At the HSE06 ΔSCF on r2SCAN+rVV10 geometries level, a C atom (in C12H30N4W; bonded to 3 H and C; 4.7 Å above the adsorbate-free surface's top heavy atom; one of 3 alike) of reacted W(NtBu)2(NMe2)2 (turned into C12H31N4OW (with OH from the slab, on Hf and O)) on hydroxylated monoclinic HfO2(-111), with 2.3 terminal OH and 2.3 bridging OH per nm² (coverage 0.57 per nm²) (remark: not checked against measurements; other products may be lower) shows a core-level C 1s binding-energy shift (relative to C bonded to 3 H and C in gaseous W(NtBu)2(NMe2)2) of 0.23 eV. At the r2SCAN ΔSCF on r2SCAN+rVV10 geometries level, a C atom (in a molecule with no bond to the surface; bonded to 2 H, C and P; one of 3 alike) of intact adsorbed PEt3 on α-cristobalite SiO2(101) with 4.9 single silanols per nm² (coverage 0.61 per nm²) (remark: not checked against measurements) shows a core-level C 1s binding-energy shift (relative to C bonded to 2 H, C and P in gaseous PEt3) of 0.18 eV, an initial-state part of the C 1s shift (relative to C bonded to 2 H, C and P in gaseous PEt3) of 0.73 eV and a final-state (screening) part of the C 1s shift (relative to C bonded to 2 H, C and P in gaseous PEt3) of -0.55 eV.